Calculated properties

Ga<sub>5</sub>P<sub>3</sub>As<sub>2</sub> (C2, no. 5); r²SCAN; lattice parameter a: 12.37 Å; b lattice parameter: 5.534 Å; unit-cell edge length c: 8.746 Å; volumetric mass density: 4.637 g cm⁻³; mean nearest-neighbor separation: 2.379 Å; ∠(a, c) of the conventional cell: 135.0 deg
Fe<sub>4</sub>PtNi (Pmmm, no. 47); GGA-PBEsol; lowest zone-center optical phonon frequency (negative if imaginary): 92.33 1/cm
Ta<sub>4</sub>AlGe (I422, no. 97), neutral vacancy on the tantalum sublattice, supercell size: 24 atoms; GGA-PBEsol; average DOS within approximately ±0.4 eV of the Fermi level: 0.588 states/eV per atom
Ba<sub>4</sub>Sr<sub>3</sub>Ca<sub>2</sub> (C2/m, no. 12), (010) slab, d<sub>slab</sub> = 6.7 Å; GGA-PBEsol; average DOS within approximately ±0.2 eV of the Fermi level: 1.421 states/eV per atom
Y2NiF8 (C2/m), (001) surface, 8.6 Å film; r²SCAN; surface formation energy: 0.8 J m-2
hexagonal Y<sub>3</sub>Ge<sub>5</sub> (P-62c, no. 190), substitutional lutetium impurity at the yttrium site, 1 out of 12; HSE (remark: doubtful: it includes the strain energy of another functional's geometry); substitution energy: 0.4 eV
Ge<sub>8</sub>S<sub>3</sub>Se<sub>5</sub> (Pm, no. 6), substitutional antimony impurity at the sulfur site (site 2 of 3), 1 out of 6; LDA (remark: doubtful: it includes the strain energy of another functional's geometry); substitution energy: 1.3 eV
LaCuO<sub>3</sub> (Ama2, no. 40), substitutional zirconium impurity at the lanthanum site, 1 out of 8; DD-r2SCANH; theoretical largest gap near E<sub>F</sub>: 1.233 eV; theoretical energy separation between the highest filled and lowest empty states: 0.527 eV; net spin magnetic moment per cell: 1 μ_B; largest single-site spin moment (m<sub>max</sub>): 0.445 μ_B